{"formula": "Na₂KCsTe₂", "sg": "P-3m1, trigonal", "case": "(10-10) face, film 18.5 angstroms in thickness", "xc": "HSE12", "computed band gap [eV]": 2.23}